Calculated properties

Ge DB backed by three Ge atoms near the Ge(001)/HfO2 interface, 0.7 Å into the Ge from interface 2, the lower (001) face of Ge against HfO2, total charge 0, reaction: Ge-H + H′2 → Ge-H′ + HH′ / r²SCAN + transition-state theory with a kT/h prefactor (remark: one path at one site in one model; an end point may not be fully relaxed; more than one step, with one saddle converged; not checked against measurements) / zero-point-corrected log10 of the reverse reaction rate in s⁻¹ at 125 °C -2.2 / zero-point-corrected log10 of the reverse reaction rate in s⁻¹ at 400 °C 4.2